{"formula": "orthorhombic Ba3Mg2Zn3", "sg": "Cmcm", "xc": "DFT (r2SCAN)", "orbital-resolved DOS at E_F for Ba 5d (eV⁻¹ per Ba atom)": 0.89, "orbital-resolved DOS at E_F for Zn 3d (eV⁻¹ per Zn atom)": 0.004}
{"formula": "orthorhombic Sc2CoNiIn4", "sg": "Amm2", "xc": "DFT (r2SCAN)", "volume per atom [Å³ per atom]": 19}
{"formula": "tetragonal CoRh2Pt", "sg": "P4/mmm", "xc": "DFT (r2SCAN)", "absorption cross section per particle volume (C_abs/V) for a small sphere immersed in water, 400 to 700 nm [μm²/μm³]": 8.9, "absorption cross section per particle volume (C_abs/V) for a small sphere immersed in water, 700 to 1350 nm [μm²/μm³]": 2.2}
{"formula": "MnCr2TiSe6", "sg": "R3", "xc": "DFT (r2SCAN)", "elastic tensor component C11 [GPa]": 122, "elastic tensor component C12 [GPa]": 49.5, "elastic tensor component C13 [GPa]": 55.5, "elastic tensor component C33 [GPa]": 119, "elastic tensor component C44 [GPa]": 41.2, "elastic tensor component C14 [GPa]": -8.3}